slab model of the orthorhombic Pca21 HfO<sub>2</sub> (001) surface (free-standing, 6 cation layers), polarization along c, per 26 Å² cell: 4 H<sub>2</sub>O on each side, 1 H⁺ removed from the positive side and added to the negative side by one-shot HSE06 on r²SCAN+rVV10 orbitals and geometries (remark: not checked against measurements; some molecules are loosely bound and turn easily; sensitive to the arrangement of H; the k-mesh can miss a band edge) => ionization energy at the positive polar face 7.36 eV, ionization potential (IP) of the negative polar face 7.41 eV, E<sub>vac</sub> − E<sub>CBM</sub> at the positive polar face 1.20 eV, χ (P⁻ surface) 1.24 eV, theoretical energy band gap (counting any surface states) 6.17 eV
slab model of the orthorhombic Pca21 ZrO<sub>2</sub> (010) surface (free-standing, 6 cation layers), c is the polar axis, O adatoms bound as peroxide, 2 per 27 Å² on each surface by HSE06 on r²SCAN+rVV10 geometries (remark: this method missed its lab check; the k-mesh can miss a band edge) => bulk-referenced ionization potential (average of the two surfaces) 10.24 eV